Calculated properties

r2SCAN gives RbInH2 (Pnma) a formation energy of -0.2 eV/atom.
HSE06 gives Si2O3(SO4) (I-4c2) a formation energy of -2.2 eV/atom.
r²SCAN+rVV10 gives LaC9 (P-3m1) a formation energy of -0.1 eV/atom.
PBE predicts that Li8SnAs (R-3m) has a formation energy of -0.4 eV/atom.
r2SCAN predicts that Lu2Mn3RuSi4 (C2/m) has a formation energy of -0.7 eV/atom.
PBE predicts that TaRuB (Pmma) has a formation energy of -0.6 eV/atom.
r2SCAN predicts that K2SnAs2S6 (P-3) has a formation energy of -0.7 eV/atom.
r2SCAN gives Li8Bi2O7 (C2/m) a formation energy of -1.7 eV/atom.
r2SCAN gives RbCrH2O (R-3m) a formation energy of -0.9 eV/atom.
HSE06 gives α-AlF3 (R-3c) a formation energy of -3.7 eV/atom. Experiment gives it a formation enthalpy of -1510.4 kJ/mol (single crystal, 298.15 K, fluorine combustion calorimetry).
r2SCAN gives Ti8MoIr (P4/m) a formation energy of -0.2 eV/atom.
r²SCAN+U gives Li2Fe4O7 (P-1) a formation energy of -1.8 eV/atom.
r2SCAN predicts that La3Cu4ThO12 (Im-3) has a formation energy of -2.3 eV/atom.
r²SCAN+rVV10 gives Sn2P2S6 (Cc) a formation energy of -0.4 eV/atom.
r2SCAN predicts that K2LiAlP2 (Ibam) has a formation energy of -0.8 eV/atom.
PBEsol predicts that CaCu2O4 (I41/a) has a formation energy of -1.4 eV/atom.
r2SCAN predicts that Tc2FeB2 (P4/mbm) has a formation energy of -0.3 eV/atom.
r2SCAN predicts that NbRe2 (I4/mmm) has a formation energy of -0.1 eV/atom.
PBE gives La2AgIn (Fm-3m) a formation energy of -0.4 eV/atom.
r²SCAN+U gives rubidium tetrachloroferrate(III) (RbFeCl4) (I41/a) a formation energy of -1.5 eV/atom.
r2SCAN gives Ba2ZnGa3 (P6/mmm) a formation energy of -0.5 eV/atom.
r2SCAN predicts that OsInGa2 (P42nm) has a formation energy of -0.2 eV/atom.
r2SCAN predicts that AgZnF3 (Pm-3m) has a formation energy of -2.0 eV/atom.
r²SCANh predicts that BaBi2O6 (P-31m) has a formation energy of -1.5 eV/atom.